Simulation summary

compound & symmetry & system & theory & remark & result \\
\hline
CsTlVF$_{6}$ & No. 74 & - & PBE+U & - & formation energy -2.86 eV per atom \\
FeSi-type cobalt monosilicide & - & +1.6% (111) biaxial strain & GFN1-xTB (tight binding) & - & lowest optical phonon at the zone centre (negative if imaginary) 155.7 cm⁻¹ \\
PbGeAs$_{2}$ & No. 160 & - & rev-vdW-DF2 & - & density of states within about 0.2 eV of the Fermi level 0.170 states/eV per atom; mean Fermi velocity 3.418 10⁵ m/s \\
SnGeSi$_{14}$ & No. 115 & - & PET-OMat-S (machine-learned potential) & without LO-TO splitting & highest zone-center phonon frequency 485 cm⁻¹ \\
RuCoNiGe$_{6}$ & No. 15 & - & DFT-PBEsol & - & volume 15.4 Å³ per atom \\
SbFeO2F2 & C2/c & - & SCAN & - & calculated band gap 1.21 eV \\
In$_{4}$PSb$_{2}$As & No. 6 & - & DFT-PBEsol & - & calculated band gap 0.00 eV \\
Ca$_{2}$ZrHfO$_{6}$ & No. 225 & - & HSE06@PBE & - & calculated band gap 5.39 eV \\
cesium triiodogermanate & No. 11 & - & PET-OMat-S (machine-learned potential) & - & formation energy -0.96 eV per atom \\
MgZnSn2O6 & R3 & at 8 GPa & DFT-PBEsol & - & hole mass (harmonic mean over directions) 1.923 m_e \\
Fe$_{4}$Co & No. 69 & - & MEAM (force field) & - & volume 11.6 Å³ per atom \\
Zn$_{3}$InAlO$_{6}$ & No. 160 & - & DFT-PBEsol & - & hole mass (harmonic mean over directions) 1.052 m_e \\
scandium orthoaluminate & No. 160 & - & DFT-PBE & - & hole mass (harmonic mean over directions) 0.909 m_e \\
SnTaSe2Te2 & Cm & - & PET-OMat-S (machine-learned potential) & doubtful: it includes the strain energy of another functional's geometry & formation energy -0.31 eV per atom \\
BaSrHf2O6 & No. 123 & -0.5% strain applied along the [001] axis & DFT-r2SCAN & - & mean transverse strain 0.096 % \\
InGaAsSb & No. 25 & +1.5% (001) biaxial strain & DFT-PBEsol & without LO-TO splitting & highest zone-center phonon frequency 217 cm⁻¹ \\
AgAu$_{2}$Sn & No. 25 & ε_[010] = +2.4%, uniaxial & r²SCAN+rVV10 & - & density of states within about 0.2 eV of the Fermi level 0.279 states/eV per atom \\
Hf$_{2}$ZrTiO$_{8}$ & No. 82 & +1.2% (100) biaxial strain & CHGNet 0.3.0+D3(BJ) (machine-learned potential) & - & energy relative to the unstrained cell 0.137 meV/atom; mean in-plane stress, positive in tension 1.740 GPa \\
MnFe$_{2}$Ni$_{9}$ & No. 123 & - & PET-OMat-S (machine-learned potential) & - & volume 11.1 Å³ per atom \\
Ge7Si & Amm2 & +6.75% shear strain between [001] and [100] & DFT-r2SCAN & - & energy relative to the unstrained cell 21.51 meV/atom; shear stress 4.434 GPa \\
B2 ScRu & No. 221 & ε_[001] = -2.4%, uniaxial & WC & - & density of states within about 0.2 eV of the Fermi level 0.948 states/eV per atom; mean Fermi velocity 5.011 10⁵ m/s \\
MgZnHf2O6 & R3 & - & DFT-HSE06 & - & calculated smallest direct gap 6.386 eV \\
zinc tin trioxide & No. 155 & under 2.5 GPa & MACE-MPA-0 (machine-learned potential) & - & volume 11.7 Å³ per atom \\
FeCo3 & P4/mmm & +2% biaxial strain in the (001) plane & DFT-PBEsol & - & strain normal to the (001) plane -2.585 % \\